crystal  case  theory  remark  stepwise reaction energy per added molecule for a coverage increase from 2 to 2.6 molecules/nm² [eV]
bare Mo(110) slab  inhibitor layer of trimethoxy(propyl)silane (bound by Si(nPr)(OMe)3 → SiC5H13O2* + CH2O* + ½ H2), A = 1.54 nm² per cell  rev-vdW-DF2//r2SCAN+rVV10  r2SCAN+rVV10 missed its lab check on layers' densities and losses; its electronic state is in doubt; the first product reacted further  1.06